α-quartz silicon(IV) oxide, Os substituting for Si, net spin 0 μB at charge 0 and 1 μB at charge -1, in a metastable form at charge -1 | HISS (remark: the spin is unsure; a lower electronic state was found; such values missed their lab check) | Franck–Condon energy EFC in final charge state 0, from the ground-state geometry of initial charge state -1 2.00 eV | electron–phonon coupling strength (Huang–Rhys factor) in charge state 0, from the geometry of charge state -1 89 | effective vibrational quantum ħΩ at charge 0 along the generalized coordinate Q between charge states 0 and -1 19 meV | Franck–Condon energy EFC in final charge state -1, from the ground-state geometry of initial charge state 0 1.73 eV | electron–phonon coupling strength (Huang–Rhys factor) in charge state -1, from the geometry of charge state 0 58 | effective vibrational quantum ħΩ at charge -1 along the generalized coordinate Q between charge states 0 and -1 25 meV
monoclinic HfO2 in P21/c, Ti on Hf's site, net spin 0 μB at charge 0 and 1 μB at charge -1 | HISS (remark: such values missed their lab check) | Franck–Condon energy EFC in final charge state 0, from the ground-state geometry of initial charge state -1 1.11 eV | electron–phonon coupling strength (Huang–Rhys factor) in charge state 0, from the geometry of charge state -1 18 | effective vibrational quantum ħΩ at charge 0 along the generalized coordinate Q between charge states 0 and -1 55 meV | Franck–Condon energy EFC in final charge state -1, from the ground-state geometry of initial charge state 0 1.15 eV | electron–phonon coupling strength (Huang–Rhys factor) in charge state -1, from the geometry of charge state 0 20 | effective vibrational quantum ħΩ at charge -1 along the generalized coordinate Q between charge states 0 and -1 52 meV
elemental silicon (Si), substitutional Pd dopant, net spin 0 μB at charge +2 and 1 μB at charge +1 | HISS (remark: such values missed their lab check) | Franck–Condon energy EFC in final charge state +2, from the ground-state geometry of initial charge state +1 0.15 eV | electron–phonon coupling strength (Huang–Rhys factor) in charge state +2, from the geometry of charge state +1 9.6 | effective vibrational quantum ħΩ at charge +2 along the generalized coordinate Q between charge states +2 and +1 16 meV | Franck–Condon energy EFC in final charge state +1, from the ground-state geometry of initial charge state +2 0.16 eV | electron–phonon coupling strength (Huang–Rhys factor) in charge state +1, from the geometry of charge state +2 9.7 | effective vibrational quantum ħΩ at charge +1 along the generalized coordinate Q between charge states +2 and +1 16 meV
β-trisilicon tetranitride in P6₃/m, O substituting for N, on the N site with 3 Si neighbours at a mean 1.74 Å, net spin 1 μB at charge -2 and 0 μB at charge -3, in a metastable form at charge -3 | r2SCAN (remark: it has rearranged away from the named sites; one charge is never the lowest (negative U); such values missed their lab check) | Franck–Condon energy EFC in final charge state -2, from the ground-state geometry of initial charge state -3 1.09 eV | electron–phonon coupling strength (Huang–Rhys factor) in charge state -2, from the geometry of charge state -3 21 | effective vibrational quantum ħΩ at charge -2 along the generalized coordinate Q between charge states -2 and -3 45 meV | Franck–Condon energy EFC in final charge state -3, from the ground-state geometry of initial charge state -2 1.10 eV | electron–phonon coupling strength (Huang–Rhys factor) in charge state -3, from the geometry of charge state -2 18 | effective vibrational quantum ħΩ at charge -3 along the generalized coordinate Q between charge states -2 and -3 53 meV